Simulation summary

Formula; System; Theory; Remark; IP (surface with the higher vacuum level) [eV]; Lower of the two faces' vacuum levels minus the valence band edge energy [eV]; EA (higher-vacuum-level surface) [eV]; Electron affinity (E_vac − E_C), lower-E_vac surface [eV]; Calculated electronic band gap (counting any surface states) [eV]
isolated slab with 5 metal-atom layers built from bulk P21/c HfO2 in the (101) orientation; before adsorption; r2SCAN+rVV10; "not checked against measurements; the k-mesh can miss a band edge"; 7.30; 6.58; 2.60; 1.88; 4.70